Simulation summary

1. 1T-PtS2 [P-3m1]: hybrid DFT (HSE06) computed widest gap near the Fermi level 1.210 eV, computed gap between filled and empty levels 1.210 eV; vs lab value: band gap 0.95 eV
2. MoKPO5Cl [P4/nmm]: DFT (PBEsol) computed widest gap near the Fermi level 1.933 eV, computed gap between filled and empty levels 0.415 eV
3. wolframite-type TaScO4, indium atom occupying a tantalum lattice site, 1 in every 8 substituted: AM05 computed widest gap near the Fermi level 3.742 eV, computed gap between filled and empty levels 0.000 eV
4. CaSr2NAs [Imma], bismuth atom occupying an arsenic lattice site, 1 in every 8 substituted: optPBE-vdW computed widest gap near the Fermi level 0.327 eV, computed gap between filled and empty levels 0.327 eV
5. MnSr2AsO6 [I4/m], bromine atom occupying an oxygen lattice site (site 1 of 2), 1 in every 24 substituted: hybrid DFT (HSE06) computed widest gap near the Fermi level 0.424 eV, computed gap between filled and empty levels 0.000 eV, net spin moment of the cell 17 μB, largest spin moment on one atom 3.996 μB
6. CaCu2O2 [I41/amd]: DFT (r2SCAN) computed widest gap near the Fermi level 1.724 eV, computed gap between filled and empty levels 1.724 eV
7. MnYGeO5 [P-1]: DFT (r2SCAN) computed widest gap near the Fermi level 1.241 eV, computed gap between filled and empty levels 1.241 eV
8. RbGeFBr2 [P21/m], neutral bromine vacancy, supercell of 40 atoms: hybrid DFT (HSE06) computed widest gap near the Fermi level 2.522 eV, computed gap between filled and empty levels 1.720 eV, net spin moment of the cell 1 μB